Bi2 O6 Sr1 Zr1 (R3), under 6 GPa by r²SCAN (remark: without LO-TO splitting) → highest Γ-point phonon frequency 643 cm^-1
Cr2 Ni3 P3 Pd1 (Amm2) by PBEsol+SOC → net spin moment 0.4 μB/atom
Cu2 Ir1 Zn1 (I4/mmm) by LDA → N(E) within ~0.2 eV of EF 0.602 states/eV per atom, average Fermi velocity 3.997 10⁵ m/s
Hg3 Se2 Te1 (P3m1) by GGA-PBEsol → V/N 31 Å³ per atom
Ge2 Pb1 Si2 Sn3 (C2) by vdW-DF-C09 → N(E) within ~0.4 eV of EF 0.099 states/eV per atom
Ga2 In1 N3 (P3m1), in the unit cell of InAl₂N₃ by SCAN0 → calculated band-gap energy 2.9 eV
Mg2 Sn2 Sr1 (I4/mmm) by MACE-MPA-0 (machine-learned potential) → V/N 28 Å³ per atom
LaMo2Si2C (P4/mmm) by vdW-DF3-opt2 → V/N 16 Å³ per atom